First-principles data

* CoMoTa2 (space group Fm-3m, No. 225): DFT (LDA) (remark: doubtful: it includes the strain energy of another functional's geometry) energy of formation -0.1 eV per atom